First-principles data

[HSE06 ΔSCF on r²SCAN+rVV10 geometries] dried amorphous SiO2, with strained, exposed Si and 1.4 free OH per nm², surface O atom (bonded to Si, and to C of the adsorbate; 0.1 Å above the adsorbate-free surface's top heavy atom) beside reacted CO2 (inserted into a surface Si-O bond), coverage 0.69 per nm² (remark: its lab check passed, but had no case like this; one small patch, and a learned potential made the glass; the surface is metastable, as it has a lower form; other products may be lower): BE(O 1s) relative to E_vac of the surface prior to adsorption (single-line experimental calibration) = 539.00 eV, O 1s BE shift from the substrate signal = 0.84 eV